Ti3Ta3C4Si2 (space group P3m1), neutral Si interstitial, 48-atom cell
functional: PBE
largest atomic shift in the host crystal: 0.835 Å